At the r2SCAN+rVV10 level, Bi3 Ga1 O6 (space group Cmc21) shows a magnetization M of 0.0 μB per atom.
According to r2SCAN meta-GGA, the (110) N3 Sc2 Ti1 surface (space group I4/mmm) has a workfunction of 2.4 eV.
At the the study of adsorption in HSE06 (starting from r2SCAN's structures) level, the (011) surface of Ba4Ag2O (space group P21/m) shows a HSE06 adsorption energy of H of -0.52 eV, a HSE06 adsorption energy of CO of -0.58 eV and a ΔE_ads(H) − ΔE_ads(CO) (HSE06) of 0.06 eV.
At the HSE06 hybrid DFT level, F1 Nb1 O7 Ta2 (space group Cm) shows a calculated VBM–CBM gap of 3.2 eV.
According to r2SCAN meta-GGA, CuZnTe2 (space group R3m) (slab: large) (remark: +0.50 eV on another face) has an atomic hydrogen adsorption energy minus CO adsorption energy from the r²SCAN meta-GGA of 0.87 eV.
At the r2SCAN meta-GGA level, the (11-21) surface of ZrPb2 (space group P6222) shows an E_surf of 0.9 J/m^2.
According to r2SCAN meta-GGA, the (010) η2-CuAl surface has a workfunction of 4.7 eV.
According to HSE06 hybrid DFT, F4 O3 Rb2 W1 (space group Cmc21) has a calculated VBM–CBM gap of 5.0 eV.